Relaxed structures from a DFT study of Mg on Hf's site next to Ti on Hf's site in HfO2 (P21/c)

They can include metastable forms and reference structures, such as a clean host or a free molecule. Learned potentials proposed many of the starting structures, and made any amorphous part.

A periodic cell (Hf46MgO96Ti), relaxed in HSE06:
144
Lattice="-4.2463 10.3485 -5.2284 4.2463 10.3485 5.2284 11.134 -5.1742 -5.2284" pbc="T T T"
Ti 7.709 7.553 -9.103
O 6.434 6.572 -8.076
O 6.633 3.91 -7.763
O 6.695 9.127 -7.736
O 8.531 1.681 -7.064
O 3.475 6.829 -7.076
Hf 5.119 2.822 -6.755
Hf 5.205 7.941 -6.759
Hf -0.028 7.993 -6.744
Hf 7.342 0.207 -6.308
Mg 7.299 5.152 -6.306
Hf 2.223 5.403 -6.317
Hf 2.23 10.552 -6.316
Hf 7.334 10.58 -6.328
O 8.418 6.851 -6.087
O 9.068 -0.888 -6.003
O 9.081 4.232 -5.961
O 3.893 4.266 -5.999
O 3.932 9.431 -6.016
O -1.227 9.479 -5.978
O 9.081 9.534 -6.031
O 10.895 -3.844 -5.396
O 0.637 6.51 -5.352
O 5.77 1.302 -5.349
O 10.916 1.307 -5.347
O 5.776 6.504 -5.29
O 10.969 6.491 -5.331
O 0.632 11.672 -5.331
O 5.76 11.694 -5.348
O 10.896 11.696 -5.334
O 6.205 3.805 -5.091
O 1.095 9.028 -5.098
O 6.253 9.054 -5.127
O 8.365 6.38 -4.713
O 8.107 0.908 -4.437
O 2.956 6.074 -4.443
O 2.957 11.24 -4.44
O -2.255 11.299 -4.367
O 8.086 11.261 -4.444
Hf 9.868 4.903 -4.183
Hf 4.689 4.974 -4.163
Hf 4.66 10.137 -4.153
Hf 9.8 -0.224 -4.115
Hf -0.485 10.152 -4.118
Hf 9.78 10.157 -4.126
Hf 9.843 15.332 -4.12
Hf 6.89 2.376 -3.709
Hf 12.043 2.357 -3.689
Hf 1.764 7.55 -3.703
Hf 12.04 7.531 -3.695
Hf 6.851 7.588 -3.738
Hf 1.756 12.714 -3.694
Hf 6.902 12.733 -3.699
Hf 12.006 12.742 -3.685
O 8.611 -1.69 -3.386
O 3.466 3.498 -3.373
O 8.554 3.583 -3.366
O -1.659 8.664 -3.39
O 3.476 8.651 -3.386
O 8.572 8.707 -3.385
O 3.441 13.855 -3.384
O 8.577 13.866 -3.398
O -1.849 13.622 -3.27
O 5.331 1.255 -2.729
O 10.445 1.282 -2.734
O 0.214 6.425 -2.742
O 5.326 6.445 -2.708
O 10.474 6.415 -2.741
O 0.152 11.613 -2.703
O 5.321 11.604 -2.734
O 10.453 11.599 -2.722
O 5.343 16.794 -2.724
O 5.799 -1.262 -2.486
O 0.673 3.917 -2.486
O 5.79 3.921 -2.479
O 10.942 3.903 -2.504
O 0.669 9.099 -2.497
O 5.814 9.074 -2.518
O 10.924 9.075 -2.49
O 0.579 14.246 -2.489
O 5.782 14.271 -2.497
O 7.72 6.738 -1.998
O 2.531 1.682 -1.828
O 7.657 1.695 -1.831
O 12.772 1.725 -1.815
O 2.521 6.855 -1.803
O 12.785 6.867 -1.832
O 2.515 12.047 -1.834
O 7.658 12.031 -1.838
O 2.522 17.209 -1.831
Hf 9.358 7.955 -1.555
Hf -0.903 2.801 -1.542
Hf 4.229 2.793 -1.525
Hf 9.348 2.819 -1.524
Hf -0.917 7.98 -1.519
Hf 4.232 7.957 -1.521
Hf 4.229 13.156 -1.526
Hf -0.915 13.14 -1.422
Hf 1.318 0.221 -1.096
Hf 1.333 5.382 -1.089
Hf 6.453 5.383 -1.09
Hf 11.597 5.386 -1.079
Hf 1.358 10.554 -1.094
Hf 6.472 10.563 -1.098
Hf 1.319 15.745 -1.076
O 13.312 4.295 -0.777
O 8.14 9.392 -0.768
O 3.058 9.458 -0.795
O 3.014 14.625 -0.786
O 2.999 4.22 -0.714
O 8.135 4.256 -0.744
O 4.852 6.456 -0.089
O 10.023 6.497 -0.121
O 4.901 11.668 -0.129
O 0.243 3.768 0.142
O 5.34 3.838 0.143
O 10.481 3.86 0.114
O 0.288 9.006 0.133
O 5.368 8.99 0.104
O 10.493 9.01 0.121
O 0.216 14.181 0.125
O 5.345 14.192 0.117
O 0.245 19.382 0.11
O 7.24 6.125 0.736
O 2.056 5.989 0.839
O 12.369 6.084 0.779
O 2.115 11.229 0.794
O 7.224 11.243 0.77
O 2.076 16.42 0.781
Hf 3.741 4.899 1.129
Hf 8.915 4.967 1.091
Hf 3.808 10.128 1.081
Hf 8.922 10.118 1.085
Hf 3.784 15.317 1.083
Hf 6.007 7.535 1.532
Hf 11.169 7.544 1.535
Hf 6.033 12.724 1.521
O 2.624 8.626 1.813
O 2.597 13.831 1.824
O 7.703 8.671 1.859
O 4.443 6.41 2.504
O 4.461 11.607 2.478
O 4.926 9.093 2.732
Hf 3.351 7.985 3.71

A periodic cell (Hf46MgO96Ti, charge -2), relaxed in HSE06:
144
Lattice="-4.2463 10.3485 -5.2284 4.2463 10.3485 5.2284 11.134 -5.1742 -5.2284" pbc="T T T"
Hf 7.771 7.507 -8.889
O 6.118 6.51 -8.046
O 6.676 3.916 -7.754
O 6.688 9.111 -7.725
O 8.518 6.872 -7.071
O 8.596 1.726 -7.033
O 3.389 6.888 -7.045
Hf 5.152 2.848 -6.75
Hf -0.018 7.972 -6.753
Hf 5.16 7.922 -6.747
Hf 7.359 0.227 -6.315
Mg 7.409 5.322 -6.267
Hf 2.212 5.397 -6.309
Hf 2.23 10.558 -6.303
Hf 7.343 10.567 -6.322
O 9.053 -0.884 -6.026
O 9.162 4.159 -6.042
O 3.907 4.293 -6.025
O -1.207 9.438 -5.997
O 3.934 9.45 -6.012
O 9.063 9.483 -6.023
O 10.917 -3.853 -5.369
O 5.77 1.31 -5.356
O 10.868 1.414 -5.394
O 0.628 6.506 -5.352
O 5.725 6.515 -5.309
O 10.9 6.503 -5.344
O 0.647 11.678 -5.34
O 5.777 11.676 -5.348
O 10.889 11.687 -5.341
O 6.21 3.798 -5.096
O 1.114 9.017 -5.088
O 6.272 9.018 -5.117
O 8.083 0.887 -4.44
O 8.128 6.037 -4.423
O 2.944 6.051 -4.43
O -2.158 11.21 -4.439
O 2.97 11.229 -4.429
O 8.099 11.239 -4.432
Hf 4.708 4.98 -4.174
Hf 9.799 -0.211 -4.141
Hf 9.795 4.953 -4.148
Hf -0.456 10.114 -4.113
Hf 4.683 10.111 -4.147
Hf 9.809 10.133 -4.138
Hf 9.822 15.321 -4.108
Hf 6.93 7.486 -3.753
Hf 6.89 2.379 -3.712
Hf 12.011 2.395 -3.726
Hf 1.75 7.531 -3.675
Hf 12.03 7.542 -3.705
Hf 1.765 12.715 -3.692
Hf 6.913 12.721 -3.691
Hf 12.025 12.753 -3.678
O 8.594 -1.671 -3.404
O 3.492 3.472 -3.408
O 8.612 3.46 -3.402
O -1.617 8.612 -3.356
O 8.627 8.64 -3.416
O 3.471 8.65 -3.395
O -1.649 13.82 -3.418
O 3.48 13.818 -3.41
O 8.595 13.841 -3.399
O 5.331 1.257 -2.733
O 10.455 1.266 -2.743
O 0.224 6.39 -2.749
O 5.341 6.428 -2.717
O 10.473 6.427 -2.728
O 0.209 11.581 -2.729
O 5.334 11.608 -2.735
O 10.495 11.603 -2.719
O 5.325 16.782 -2.734
O 5.794 -1.254 -2.488
O 0.681 3.899 -2.491
O 5.81 3.921 -2.488
O 10.923 3.915 -2.479
O 5.805 9.096 -2.505
O 10.938 9.092 -2.49
O 0.666 14.256 -2.5
O 5.793 14.269 -2.493
O 0.62 9.045 -2.449
O 2.534 1.693 -1.825
O 7.648 1.7 -1.813
O 12.769 1.716 -1.823
O 2.534 6.877 -1.813
O 7.653 6.876 -1.822
O 12.784 6.876 -1.818
O 2.518 12.044 -1.82
O 7.666 12.052 -1.823
O 2.515 17.218 -1.824
Hf -0.882 2.801 -1.52
Hf 4.229 2.817 -1.528
Hf 9.357 2.8 -1.526
Ti -1.006 8.036 -1.532
Hf 4.245 7.98 -1.536
Hf 9.361 7.974 -1.534
Hf -0.959 13.112 -1.537
Hf 4.221 13.146 -1.528
Hf 1.341 0.212 -1.088
Hf 1.293 5.423 -1.096
Hf 6.459 5.394 -1.088
Hf 11.594 5.39 -1.08
Hf 1.31 10.528 -1.077
Hf 6.471 10.569 -1.101
Hf 1.315 15.726 -1.083
O 3.032 4.301 -0.798
O 8.17 4.291 -0.789
O 13.305 4.295 -0.787
O 3.057 9.47 -0.796
O 8.174 9.459 -0.794
O 3.035 14.638 -0.799
O 4.89 6.508 -0.111
O 10.011 6.505 -0.119
O 4.901 11.679 -0.125
O 5.355 3.847 0.119
O 10.486 3.843 0.125
O 0.222 3.858 0.118
O 5.372 9.017 0.114
O 10.496 9.019 0.116
O 0.237 14.195 0.13
O 5.352 14.192 0.119
O 0.252 19.369 0.109
O 0.303 9.066 0.163
O 2.054 6.062 0.79
O 7.21 6.059 0.794
O 12.322 6.056 0.794
O 2.098 11.244 0.791
O 7.212 11.228 0.789
O 2.068 16.404 0.797
Hf 3.771 4.953 1.083
Hf 8.923 4.959 1.09
Hf 3.798 10.134 1.08
Hf 8.927 10.137 1.084
Hf 3.783 15.313 1.094
Hf 6.015 7.542 1.53
Hf 11.162 7.553 1.534
Hf 6.033 12.73 1.525
O 2.616 8.645 1.819
O 7.727 8.647 1.824
O 2.606 13.818 1.827
O 4.441 6.427 2.498
O 4.46 11.602 2.488
O 4.929 9.088 2.728
Hf 3.344 7.981 3.704

A periodic cell (Hf46MgO96Ti, charge -3, net moment 1 μB), relaxed in HSE06:
144
Lattice="-4.2463 10.3485 -5.2284 4.2463 10.3485 5.2284 11.134 -5.1742 -5.2284" pbc="T T T"
Hf 7.771 7.505 -8.891
O 6.112 6.513 -8.055
O 6.667 3.917 -7.761
O 6.686 9.116 -7.727
O 8.54 1.67 -7.066
O 8.505 6.898 -7.063
O 3.385 6.886 -7.041
Hf 5.154 2.844 -6.755
Hf 5.16 7.919 -6.752
Hf -0.014 7.975 -6.757
Hf 7.36 0.231 -6.325
Mg 7.457 5.299 -6.266
Hf 2.21 5.396 -6.302
Hf 2.227 10.555 -6.308
Hf 7.338 10.57 -6.318
O 9.048 -0.905 -6.012
O 9.166 4.248 -6.012
O 3.903 4.292 -6.027
O -1.191 9.465 -6.029
O 3.937 9.454 -6.017
O 9.061 9.491 -6.025
O 10.908 -3.861 -5.373
O 5.766 1.305 -5.356
O 10.89 1.328 -5.316
O 0.625 6.507 -5.348
O 5.711 6.52 -5.306
O 10.913 6.518 -5.343
O 0.653 11.683 -5.345
O 5.768 11.677 -5.338
O 10.89 11.688 -5.341
O 6.203 3.792 -5.095
O 1.119 9.01 -5.119
O 6.271 9.022 -5.118
O 8.078 0.876 -4.432
O 2.939 6.044 -4.426
O 8.111 6.056 -4.396
O -2.16 11.219 -4.444
O 2.962 11.218 -4.424
O 8.089 11.24 -4.43
Hf 9.769 4.928 -4.2
Hf 4.709 4.982 -4.179
Hf 9.809 -0.207 -4.141
Hf -0.454 10.108 -4.118
Hf 4.681 10.111 -4.148
Hf 9.806 10.138 -4.136
Hf 9.82 15.319 -4.114
Hf 6.891 2.373 -3.714
Hf 12.008 2.388 -3.724
Hf 1.746 7.544 -3.673
Hf 6.921 7.494 -3.748
Hf 12.025 7.536 -3.708
Hf 1.76 12.711 -3.691
Hf 6.907 12.723 -3.688
Hf 12.036 12.75 -3.661
O 8.59 -1.681 -3.4
O 3.492 3.47 -3.41
O 8.6 3.452 -3.388
O -1.62 8.621 -3.426
O 3.491 8.63 -3.41
O 8.621 8.648 -3.413
O -1.647 13.825 -3.419
O 3.48 13.81 -3.414
O 8.584 13.846 -3.399
O 5.327 1.256 -2.736
O 10.446 1.265 -2.716
O 0.219 6.397 -2.74
O 5.338 6.427 -2.713
O 10.475 6.437 -2.725
O 0.192 11.598 -2.731
O 5.328 11.607 -2.732
O 10.442 11.604 -2.727
O 5.323 16.781 -2.732
O 5.796 -1.253 -2.498
O 0.679 3.904 -2.487
O 5.808 3.922 -2.488
O 10.922 3.906 -2.48
O 0.704 9.09 -2.517
O 5.804 9.102 -2.502
O 10.939 9.095 -2.495
O 0.671 14.258 -2.5
O 5.786 14.269 -2.49
O 2.529 1.706 -1.823
O 7.64 1.703 -1.805
O 12.772 1.712 -1.82
O 2.532 6.882 -1.811
O 7.642 6.89 -1.806
O 12.789 6.865 -1.824
O 2.514 12.043 -1.822
O 7.653 12.061 -1.816
O 2.516 17.225 -1.82
Ti -0.955 8.008 -1.562
Hf -0.884 2.8 -1.518
Hf 4.229 2.819 -1.529
Hf 9.355 2.801 -1.525
Hf 4.243 7.979 -1.536
Hf 9.365 7.969 -1.539
Hf -0.959 13.114 -1.536
Hf 4.215 13.143 -1.527
Hf 1.34 0.212 -1.089
Hf 1.293 5.428 -1.079
Hf 6.46 5.395 -1.088
Hf 11.585 5.387 -1.093
Hf 1.301 10.519 -1.084
Hf 6.47 10.57 -1.098
Hf 1.314 15.73 -1.08
O 3.037 4.301 -0.795
O 8.169 4.295 -0.787
O 13.295 4.287 -0.789
O 3.069 9.479 -0.804
O 8.175 9.467 -0.8
O 3.036 14.638 -0.801
O 4.895 6.511 -0.11
O 10.003 6.492 -0.121
O 4.902 11.682 -0.124
O 0.231 3.835 0.12
O 5.361 3.847 0.119
O 10.482 3.84 0.126
O 5.375 9.017 0.115
O 10.482 8.998 0.116
O 0.236 14.201 0.129
O 5.348 14.193 0.123
O 0.246 19.374 0.1
O 0.339 9.06 0.167
O 2.092 6.076 0.793
O 7.204 6.05 0.804
O 12.317 6.053 0.787
O 2.108 11.249 0.788
O 7.208 11.224 0.796
O 2.07 16.397 0.787
Hf 3.779 4.953 1.086
Hf 8.921 4.958 1.092
Hf 3.794 10.134 1.079
Hf 8.929 10.133 1.078
Hf 3.781 15.315 1.099
Hf 6.015 7.544 1.531
Hf 11.165 7.549 1.531
Hf 6.032 12.731 1.528
O 2.623 8.644 1.821
O 7.732 8.638 1.813
O 2.605 13.819 1.829
O 4.447 6.427 2.501
O 4.463 11.6 2.487
O 4.934 9.087 2.726
Hf 3.346 7.983 3.706

A periodic cell (Hf46MgO96Ti), relaxed in DD-r2SCAN (22% exact exchange):
144
Lattice="-4.2408 10.328 -5.2028 4.2408 10.328 5.2028 11.0645 -5.164 -5.2028" pbc="T T T"
Ti 7.643 7.549 -9.051
O 6.375 6.553 -8.02
O 6.588 3.905 -7.727
O 6.662 9.098 -7.71
O 8.458 1.7 -7.013
O 3.427 6.835 -7.028
Hf 5.081 2.816 -6.721
Hf 5.164 7.921 -6.729
Hf -0.044 7.976 -6.711
Hf 7.288 0.206 -6.28
Mg 7.25 5.154 -6.282
Hf 2.194 5.391 -6.287
Hf 2.201 10.53 -6.286
Hf 7.284 10.554 -6.301
O 9.022 -0.864 -5.994
O 3.871 4.276 -5.986
O 9.037 4.254 -5.958
O 8.343 6.869 -6.034
O 3.909 9.43 -6.004
O -1.225 9.481 -5.965
O 9.038 9.535 -6.022
O 10.823 -3.829 -5.358
O 5.722 1.304 -5.319
O 10.842 1.311 -5.317
O 0.614 6.502 -5.321
O 5.726 6.494 -5.265
O 10.896 6.483 -5.302
O 0.61 11.653 -5.301
O 5.714 11.674 -5.318
O 10.824 11.678 -5.304
O 6.172 3.8 -5.072
O 1.083 9.011 -5.079
O 6.215 9.036 -5.11
O 8.295 6.344 -4.678
O 8.046 0.892 -4.402
O 2.919 6.046 -4.407
O 2.92 11.203 -4.403
O 8.023 11.219 -4.41
O -2.262 11.269 -4.33
Hf 9.814 4.898 -4.166
Hf 9.745 -0.218 -4.099
Hf 4.658 4.968 -4.144
Hf -0.493 10.139 -4.099
Hf 4.63 10.121 -4.133
Hf 9.726 10.142 -4.107
Hf 9.789 15.306 -4.097
Hf 6.845 2.376 -3.692
Hf 11.975 2.357 -3.673
Hf 1.746 7.541 -3.686
Hf 11.972 7.521 -3.678
Hf 6.81 7.576 -3.725
Hf 1.739 12.694 -3.676
Hf 6.86 12.711 -3.683
Hf 11.938 12.722 -3.668
O 8.578 -1.704 -3.389
O 3.454 3.476 -3.373
O 8.514 3.564 -3.366
O -1.643 8.627 -3.395
O 3.464 8.618 -3.386
O 8.538 8.671 -3.39
O 3.43 13.812 -3.382
O 8.543 13.819 -3.401
O -1.836 13.592 -3.264
O 5.293 1.252 -2.712
O 10.383 1.273 -2.716
O 0.2 6.414 -2.724
O 5.29 6.431 -2.693
O 10.412 6.4 -2.726
O 0.141 11.592 -2.684
O 5.283 11.581 -2.717
O 10.39 11.575 -2.705
O 5.304 16.761 -2.707
O 5.773 -1.257 -2.481
O 0.671 3.914 -2.48
O 5.763 3.916 -2.472
O 10.89 3.896 -2.497
O 0.668 9.086 -2.491
O 5.787 9.06 -2.511
O 10.873 9.06 -2.485
O 0.581 14.219 -2.48
O 5.757 14.245 -2.49
O 7.669 6.739 -1.976
O 2.502 1.698 -1.805
O 7.605 1.709 -1.808
O 12.692 1.744 -1.79
O 2.494 6.861 -1.778
O 12.704 6.877 -1.805
O 2.487 12.044 -1.807
O 7.607 12.024 -1.816
O 2.493 17.196 -1.804
Hf -0.898 2.794 -1.535
Hf 4.208 2.786 -1.517
Hf 9.302 2.811 -1.516
Hf 4.211 7.94 -1.514
Hf 9.312 7.936 -1.549
Hf -0.912 7.965 -1.514
Hf 4.209 13.129 -1.518
Hf -0.908 13.112 -1.417
Hf 1.309 0.222 -1.088
Hf 1.322 5.371 -1.085
Hf 6.418 5.37 -1.083
Hf 11.54 5.373 -1.075
Hf 1.35 10.532 -1.09
Hf 6.437 10.541 -1.094
Hf 1.31 15.711 -1.071
O 8.107 4.264 -0.753
O 13.263 4.309 -0.792
O 8.112 9.39 -0.78
O 3.058 9.461 -0.809
O 3.014 14.617 -0.799
O 2.996 4.231 -0.725
O 4.823 6.448 -0.085
O 9.971 6.488 -0.117
O 4.872 11.649 -0.123
O 0.251 3.764 0.133
O 5.322 3.831 0.139
O 10.44 3.852 0.108
O 0.295 8.987 0.125
O 5.351 8.972 0.099
O 10.451 8.992 0.114
O 0.225 14.152 0.119
O 5.329 14.164 0.111
O 0.253 19.345 0.106
O 7.197 6.098 0.749
O 12.301 6.054 0.792
O 2.094 11.186 0.808
O 7.181 11.206 0.781
O 2.056 16.367 0.795
O 2.035 5.961 0.851
Hf 3.728 4.893 1.125
Hf 8.88 4.961 1.085
Hf 3.797 10.113 1.076
Hf 8.885 10.103 1.079
Hf 3.773 15.292 1.078
Hf 5.982 7.525 1.525
Hf 11.12 7.534 1.526
Hf 6.008 12.704 1.512
O 2.634 8.589 1.785
O 7.684 8.64 1.836
O 2.608 13.784 1.796
O 4.424 6.397 2.496
O 4.441 11.584 2.473
O 4.917 9.08 2.714
Hf 3.35 7.968 3.692

A periodic cell (Hf46MgO96Ti, charge -2), relaxed in DD-r2SCAN (22% exact exchange):
144
Lattice="-4.2408 10.328 -5.2028 4.2408 10.328 5.2028 11.0645 -5.164 -5.2028" pbc="T T T"
Hf 7.704 7.494 -8.845
O 6.059 6.493 -8
O 6.627 3.911 -7.72
O 6.638 9.095 -7.693
O 8.523 1.739 -6.983
O 3.338 6.894 -6.994
O 8.44 6.874 -7.017
Hf 5.11 2.84 -6.717
Hf 5.115 7.905 -6.714
Hf -0.036 7.954 -6.72
Hf 7.303 0.225 -6.285
Hf 2.181 5.384 -6.277
Hf 2.197 10.534 -6.273
Hf 7.286 10.543 -6.291
Mg 7.352 5.307 -6.235
O 9.005 -0.863 -6.014
O 9.107 4.17 -6.029
O 3.882 4.302 -6.013
O -1.206 9.44 -5.985
O 3.909 9.451 -5.999
O 9.014 9.484 -6.011
O 10.79 1.409 -5.359
O 10.84 -3.844 -5.337
O 5.72 1.311 -5.325
O 0.602 6.496 -5.318
O 5.676 6.506 -5.281
O 10.824 6.49 -5.313
O 0.62 11.657 -5.309
O 5.725 11.656 -5.316
O 10.814 11.666 -5.31
O 6.173 3.792 -5.077
O 1.1 8.997 -5.07
O 6.231 9 -5.097
O 8.018 0.868 -4.402
O 2.904 6.022 -4.392
O 8.058 6.006 -4.383
O -2.174 11.171 -4.403
O 2.927 11.189 -4.39
O 8.032 11.197 -4.393
Hf 4.674 4.973 -4.154
Hf 9.741 -0.206 -4.121
Hf 9.733 4.944 -4.131
Hf -0.465 10.098 -4.093
Hf 4.648 10.095 -4.126
Hf 9.751 10.117 -4.117
Hf 9.763 15.294 -4.088
Hf 6.844 2.379 -3.694
Hf 11.939 2.392 -3.707
Hf 1.727 7.521 -3.656
Hf 6.882 7.477 -3.734
Hf 11.957 7.53 -3.687
Hf 1.743 12.695 -3.674
Hf 6.866 12.7 -3.673
Hf 11.955 12.732 -3.66
O 8.554 -1.685 -3.404
O 3.477 3.448 -3.408
O 8.572 3.434 -3.399
O -1.604 8.578 -3.357
O 3.456 8.615 -3.395
O 8.588 8.605 -3.417
O -1.637 13.771 -3.417
O 3.465 13.772 -3.41
O 8.557 13.793 -3.401
O 5.289 1.254 -2.715
O 10.389 1.261 -2.723
O 0.201 6.383 -2.725
O 5.299 6.414 -2.7
O 10.406 6.412 -2.71
O 0.193 11.558 -2.711
O 5.292 11.582 -2.716
O 10.429 11.58 -2.7
O 5.283 16.747 -2.714
O 5.764 -1.249 -2.482
O 0.675 3.896 -2.484
O 5.779 3.915 -2.481
O 10.869 3.91 -2.475
O 5.777 9.079 -2.499
O 10.883 9.077 -2.483
O 0.661 14.231 -2.492
O 5.763 14.242 -2.486
O 0.619 9.032 -2.444
O 2.502 1.71 -1.801
O 7.59 1.716 -1.786
O 12.687 1.733 -1.795
O 2.502 6.881 -1.787
O 7.596 6.883 -1.796
O 12.701 6.883 -1.792
O 2.486 12.041 -1.794
O 7.609 12.047 -1.797
O 2.484 17.203 -1.798
Hf -0.881 2.793 -1.513
Hf 4.204 2.808 -1.521
Hf 9.307 2.792 -1.518
Ti -0.999 8.016 -1.522
Hf 4.221 7.96 -1.529
Hf 9.312 7.955 -1.527
Hf -0.958 13.082 -1.528
Hf 4.197 13.118 -1.519
Hf 1.328 0.209 -1.084
Hf 1.281 5.409 -1.09
Hf 6.422 5.381 -1.083
Hf 11.532 5.376 -1.076
Hf 1.3 10.506 -1.074
Hf 6.435 10.545 -1.096
Hf 1.303 15.693 -1.078
O 3.026 4.31 -0.809
O 8.141 4.301 -0.802
O 13.25 4.306 -0.801
O 3.052 9.471 -0.809
O 8.145 9.46 -0.808
O 3.031 14.63 -0.811
O 4.858 6.497 -0.105
O 9.954 6.494 -0.113
O 4.869 11.658 -0.119
O 0.227 3.846 0.113
O 5.335 3.838 0.113
O 10.441 3.834 0.118
O 0.302 9.038 0.149
O 5.352 8.997 0.108
O 10.451 9 0.109
O 0.24 14.163 0.123
O 5.331 14.163 0.114
O 0.257 19.328 0.103
O 2.031 6.029 0.805
O 7.162 6.028 0.808
O 12.25 6.025 0.807
O 2.075 11.201 0.805
O 7.165 11.188 0.802
O 2.046 16.353 0.81
Hf 3.756 4.946 1.079
Hf 8.883 4.953 1.085
Hf 3.783 10.117 1.075
Hf 8.887 10.12 1.079
Hf 3.768 15.288 1.09
Hf 5.988 7.531 1.521
Hf 11.11 7.541 1.525
Hf 6.005 12.708 1.516
O 2.62 8.608 1.792
O 7.707 8.612 1.798
O 2.611 13.771 1.8
O 4.419 6.413 2.491
O 4.437 11.579 2.48
O 4.918 9.073 2.708
Hf 3.34 7.962 3.686

A periodic cell (Hf46MgO96Ti, charge -3, net moment 1 μB), relaxed in DD-r2SCAN (22% exact exchange):
144
Lattice="-4.2408 10.328 -5.2028 4.2408 10.328 5.2028 11.0645 -5.164 -5.2028" pbc="T T T"
Hf 7.705 7.494 -8.846
O 6.055 6.495 -8.008
O 6.618 3.912 -7.726
O 6.637 9.1 -7.695
O 8.47 1.683 -7.015
O 3.335 6.893 -6.99
O 8.426 6.905 -7.007
Hf 5.112 2.837 -6.722
Hf 5.115 7.904 -6.718
Hf -0.032 7.958 -6.723
Hf 7.304 0.227 -6.294
Hf 2.18 5.384 -6.271
Hf 2.195 10.532 -6.278
Hf 7.283 10.546 -6.288
Mg 7.398 5.291 -6.235
O 9 -0.884 -5.999
O 3.88 4.302 -6.014
O 9.12 4.272 -6.008
O -1.187 9.469 -6.02
O 3.912 9.456 -6.004
O 9.014 9.494 -6.013
O 10.833 -3.851 -5.341
O 5.717 1.307 -5.324
O 10.817 1.325 -5.286
O 0.601 6.497 -5.316
O 5.664 6.511 -5.278
O 10.84 6.507 -5.311
O 0.627 11.663 -5.313
O 5.719 11.658 -5.307
O 10.816 11.669 -5.309
O 6.168 3.787 -5.078
O 1.105 8.992 -5.098
O 6.23 9.003 -5.098
O 8.013 0.856 -4.393
O 2.901 6.016 -4.388
O 8.04 6.021 -4.353
O -2.174 11.182 -4.408
O 2.921 11.179 -4.385
O 8.023 11.198 -4.391
Hf 9.709 4.922 -4.182
Hf 4.677 4.975 -4.159
Hf 9.751 -0.203 -4.12
Hf -0.463 10.093 -4.097
Hf 4.647 10.096 -4.127
Hf 9.749 10.122 -4.116
Hf 9.762 15.292 -4.094
Hf 6.846 2.374 -3.697
Hf 11.937 2.386 -3.706
Hf 1.726 7.533 -3.655
Hf 6.874 7.485 -3.729
Hf 11.953 7.525 -3.69
Hf 1.739 12.69 -3.674
Hf 6.861 12.701 -3.67
Hf 11.968 12.73 -3.644
O 8.551 -1.696 -3.401
O 3.479 3.446 -3.411
O 8.564 3.425 -3.39
O -1.611 8.589 -3.432
O 3.477 8.596 -3.409
O 8.583 8.611 -3.415
O -1.634 13.777 -3.418
O 3.468 13.764 -3.414
O 8.547 13.798 -3.401
O 5.287 1.252 -2.717
O 10.382 1.261 -2.698
O 0.202 6.387 -2.719
O 5.298 6.413 -2.696
O 10.408 6.422 -2.709
O 0.178 11.575 -2.712
O 5.287 11.582 -2.713
O 10.379 11.579 -2.708
O 5.283 16.746 -2.713
O 5.767 -1.247 -2.491
O 0.675 3.901 -2.48
O 5.78 3.917 -2.482
O 10.868 3.901 -2.474
O 0.698 9.076 -2.508
O 5.776 9.085 -2.496
O 10.885 9.079 -2.489
O 0.668 14.234 -2.493
O 5.758 14.244 -2.483
O 2.498 1.723 -1.799
O 7.584 1.72 -1.779
O 12.691 1.73 -1.793
O 2.503 6.886 -1.785
O 7.585 6.899 -1.778
O 12.707 6.872 -1.798
O 2.484 12.04 -1.796
O 7.597 12.057 -1.79
O 2.485 17.212 -1.794
Ti -0.949 7.989 -1.552
Hf -0.882 2.792 -1.51
Hf 4.207 2.811 -1.522
Hf 9.307 2.793 -1.518
Hf 4.22 7.96 -1.529
Hf 9.316 7.951 -1.531
Hf -0.957 13.086 -1.526
Hf 4.193 13.116 -1.519
Hf 1.329 0.21 -1.084
Hf 1.283 5.413 -1.074
Hf 6.424 5.382 -1.084
Hf 11.524 5.374 -1.089
Hf 1.291 10.498 -1.079
Hf 6.435 10.546 -1.094
Hf 1.304 15.697 -1.075
O 3.034 4.311 -0.807
O 8.141 4.307 -0.802
O 13.242 4.3 -0.803
O 3.065 9.48 -0.817
O 8.148 9.469 -0.814
O 3.034 14.63 -0.814
O 4.864 6.5 -0.105
O 9.948 6.483 -0.115
O 4.872 11.662 -0.118
O 0.238 3.825 0.115
O 5.342 3.838 0.112
O 10.438 3.832 0.12
O 5.356 8.998 0.108
O 10.438 8.98 0.109
O 0.241 14.171 0.123
O 5.329 14.164 0.117
O 0.252 19.334 0.094
O 0.341 9.035 0.158
O 2.07 6.043 0.808
O 7.158 6.019 0.817
O 12.246 6.022 0.8
O 2.088 11.208 0.802
O 7.162 11.184 0.809
O 2.048 16.346 0.799
Hf 3.766 4.946 1.082
Hf 8.882 4.952 1.087
Hf 3.781 10.117 1.074
Hf 8.891 10.117 1.073
Hf 3.767 15.29 1.095
Hf 5.99 7.533 1.522
Hf 11.113 7.538 1.522
Hf 6.006 12.71 1.519
O 2.629 8.607 1.794
O 7.714 8.602 1.786
O 2.612 13.774 1.802
O 4.426 6.413 2.494
O 4.442 11.577 2.479
O 4.925 9.073 2.707
Hf 3.343 7.965 3.688
